{"compound": "Pt5PdS12", "space_group": "C2/m", "system": "-0.8% uniaxial strain along [100]", "method": "HSE06+D3(BJ)", "electron band mass [m₀]": 0.35}
{"compound": "B2SbAs", "space_group": "Cm", "method": "PET-OMat-S (machine-learned potential)", "average volume per atom [A^3/atom]": 16}
{"compound": "lanthanum yttrium oxide (LaYO3)", "space_group": "Imma, no. 74", "method": "hybrid DFT (HSE06)", "calculated band-gap energy [eV]": 5.2}
{"compound": "Magnéli phase tungsten violet oxide", "system": "(001) biaxial strain, ε = +0.75%", "method": "HSE12", "average DOS within approximately ±0.4 eV of the Fermi level [states/eV per atom]": 0.144, "E_strain [meV atom⁻¹]": 2.311, "average in-plane normal stress (+ tensile, − compressive) [GPa]": 3.838}
{"compound": "BaCuAlH6", "space_group": "F-43m, no. 216", "method": "r2SCAN+D4", "average DOS within approximately ±0.2 eV of the Fermi level [states/eV per atom]": 0.071}
{"compound": "Y8Fe", "space_group": "P-62m, no. 189", "method": "DFT (r2SCAN)", "calculated band-gap energy [eV]": 0.0}
{"compound": "Zr4Au4AlGa3", "space_group": "P-43m, no. 215", "system": "+1% uniaxial deformation along [001]", "method": "hybrid DFT (HSE06)", "density [g cm⁻³]": 9.363, "average nearest-neighbor distance [Å]": 2.708, "minimum first-shell coordination distance d_min of Zr [Å]": 2.708, "largest Zr–ligand distance in the first coordination shell [Å]": 2.733, "mean ε_trans [%]": -0.340}
{"compound": "CaAg2CuF8", "space_group": "I-4, no. 82", "system": "cell parameters taken from BaAg2CuF8", "method": "DFT (r2SCAN)", "average nearest-neighbor distance [Å]": 2.038, "⟨d⟩ from the Ca site to its 8 NNs [Å]": 2.434}
{"compound": "Zr7AlN2", "space_group": "Fm-3m, no. 225", "method": "PET-MAD-S 1.6 (machine-learned potential)", "remark": "without LO-TO splitting", "top zone-centre optical mode [1/cm]": 552}
{"compound": "ZnNbF6", "space_group": "Fm-3m, no. 225", "method": "PET-MAD-S 1.6 (machine-learned potential)", "remark": "without LO-TO splitting", "top zone-centre optical mode [1/cm]": 662}
{"compound": "Bi2AsSeCl", "space_group": "I-4m2, no. 119", "system": "P = 1 GPa", "method": "DFT (r2SCAN)", "a-axis lattice constant [Å]": 4.567, "c-axis lattice parameter [Å]": 13.15, "density [g cm⁻³]": 7.356, "average nearest-neighbor distance [Å]": 2.986, "minimum first-shell coordination distance d_min of Se [Å]": 3.611, "largest Se–ligand distance in the first coordination shell [Å]": 4.002}
{"compound": "Ca2CdO3", "space_group": "Immm, no. 71", "method": "SevenNet-l3i5 (machine-learned potential)", "average volume per atom [A^3/atom]": 14}
{"compound": "Hf6ZnBi2", "space_group": "P-62m, no. 189", "method": "DFT (PBEsol)", "average volume per atom [A^3/atom]": 21}
{"compound": "Sn7S2Se2Te3", "space_group": "C2/m", "system": "-1.5% uniaxial strain along [100]", "method": "DFT (PBEsol)", "E_strain [meV atom⁻¹]": 1.955, "uniaxial stress σ (positive in tension) [GPa]": -1.524}
{"compound": "FeCo3Pt", "space_group": "P2_1/m, no. 11", "system": "(001) biaxial strain, ε = +0.75%", "method": "HISS", "remark": "doubtful: the cells may be in different spin or electronic states, so their differences needn't come from the stated change", "average DOS within approximately ±0.2 eV of the Fermi level [states/eV per atom]": 0.207, "spin polarisation in the vicinity of the Fermi level [%]": -18.12, "maximum spin magnetic moment on a single atom [Bohr magnetons]": 3.413}
{"compound": "MgPdAu6", "space_group": "I4/mmm, no. 139", "system": "(001) biaxial strain, ε = -2.4%", "method": "DFT (PBEsol)", "power reflection coefficient at 589 nm [%]": 62.52, "extinction coefficient at 589 nm": 3.375, "extinction coefficient at 193 nm": 1.532}